Computed values

Formula & Symmetry & Functional & Remark & ΔE_mix vs. Pnma LiMnAsO₄ and Pnma LiFeAsO₄ [meV/atom] \\
\hline
As2 Fe1 Li2 Mn1 O8 & Pmc2₁ & PBE+U & not the ground state; doubtful: it includes the strain energy of another functional's geometry & 0.995 \\